Simulation summary

OH-terminated α-cristobalite SiO₂(101) with 4.9 single Si-OH groups per nm², band of the O-H stretch of OH bonded to Si (one mode per cell) at the reacting site after the step O-HfI3* + H2S → O-HfI2(SH)* + HI (earlier: HfI4 binds at O-H and loses I as HI), A_cell = 1.6 nm² / rev-vdW-DF2 (remark: not checked against measurements; the product may have lower forms) / IIR per cell (E ⊥ surface) 2.3 km/mol